First-principles data

monoclinic K$_2$BaCd$_2$Te$_4$ (space group C2/m, No. 12) was studied in HSE, where its computed smallest direct gap equals 2.129 eV.